Simulation summary

AlCl3 on clean Nb(110), molecular adsorbate, areal density 0.81 nm⁻² by r2SCAN+rVV10 (remark: this method missed its lab check; at best metastable, as a reacted form is lower in r2SCAN+rVV10) → Ead referenced to 0.5 Al2Cl6 -1.98 eV
bare Si(100), with buckled dimers (p(2×2)) versus amorphous Si3N4 with 4.3 NH2 and 4.3 NH per nm², initial uptake of SiH3Cl with no inhibitor, precursor supplied at 10 Pa by transition-state theory on rev-vdW-DF2//r2SCAN+rVV10 (no better than guessing on published processes) (remark: this method missed its lab check on sticking probabilities; first steps on ideal surfaces, not a film's selectivity; one patch of a glass that a learned potential made; the slab has a lower form; this approach missed its lab check on selectivity) → common logarithm of the uptake rate on bare Si normalized to that on Si3N4 at 400 °C 1.7, common logarithm of the uptake rate on bare Si normalized to that on Si3N4 at 500 °C 1.4